Calculated properties

[rSCAN] CrFeIr2 in #47: net spin moment = 1.49 Bohr magnetons per atom
[r2SCAN50] HfSiC2 in #26: calculated E_g = 3.27 eV
[PET-OMat-S (machine-learned potential)] ordered Rh5Sn0.5Ge2.5 in #6, -3% biaxial strain in the (001) plane: energy relative to the unstrained structure = 17.77 meV per atom, mean biaxial stress (tension positive) = -6.562 GPa
[DFT (r2SCAN)] Sc2S2Te in #71, +3% biaxial strain in the (001) plane, other dimensions held: hole conductivity effective mass (directional harmonic mean) = 0.322 m_e, energy relative to the unstrained structure = 20.32 meV per atom, mean biaxial stress (tension positive) = 4.144 GPa
[hybrid DFT (HSE06)] Sc2RuNi in Fm-3m: calculated E_g = 0.00 eV
[MACE-MPA-0 (machine-learned potential)] Nb8Pt in Fmmm: G_VRH = 43.48 GPa, aggregate Young's modulus Y (VRH) = 121.5 GPa, Poisson's ratio (Voigt–Reuss–Hill average) = 0.397, longitudinal wave speed c_L in a polycrystal = 5.128 km/s, transverse elastic wave velocity in the polycrystal = 2.116 km/s, Θ_D (elastic) = 272.9 K
[DFT (r2SCAN)] Zr6ZnSb2 in P-62m, at 2 GPa: volume change = -1.669 %
[rVV10] P4SO6 in #14, at 3 GPa: lowest zone-center optical phonon frequency (negative if imaginary) = 58.15 cm^-1
[DFT (r2SCAN)] NbBi6O12 in #148: mean atomic volume = 15.2 Å³ per atom
[SOGGA] Fe4CoSb4 in #87 (remark: doubtful: it includes the strain energy of another functional's geometry): formation energy from the elements = 0.04 eV per atom
[PET-OMat-S (machine-learned potential)] Pu2InSi in P4/mmm (remark: not the ground state): bulk modulus = 60 GPa
[DFT (r2SCAN)] TiV3In2B2 in P3m1, on the lattice of TiV3In2C2: density of states within about 0.2 eV of the Fermi energy = 0.476 states/eV per atom